rev-vdW-DF2 on r2SCAN+rVV10 geometries gives one N2 molecule in amorphous WO3 network (remark: not checked against measurements; a learned potential made the glass; its cells are open ones, with large voids; in some cells counted from a lower form of the glass) a solution energy at the lowest site (from the free gas, negative if bound, median over 3 cells) of -0.26 eV.
r2SCAN+rVV10 gives one H2O molecule in amorphous ZnSnO3 network (remark: not checked against measurements; a learned potential made the glass; for the intact gas, which may also react with the glass; in some cells the energy may include a settling of the glass, or a lower site may be missing) a solution energy at the lowest site (from the free gas, negative if bound, median over 3 cells) of -0.59 eV and a solution energy at the lowest site with zero-point energy (from the free gas, negative if bound, median over 3 cells) of -0.46 eV.
r2SCAN on r2SCAN+rVV10 geometries predicts that one He atom in amorphous In2O3 network (remark: not checked against measurements; a learned potential made the glass) has a solution energy at the lowest site (from the free gas, negative if bound, median over 5 cells) of 0.51 eV.